Simulation summary

PBEsol gives trigonal GePbC (P3m1, no. 156) a density of 8.323 g/cm³, a mean distance to the nearest neighbour of 2.168 Å, a lattice constant a of 3.405 Å, a lattice constant c of 11.59 Å and a mean distance from the Pb site to its 4 nearest neighbours of 2.761 Å.

SevenNet-l3i5 (machine-learned potential) predicts that trigonal V4CN3 (P3m1, no. 156) has a volume of 11.0 Å³/atom.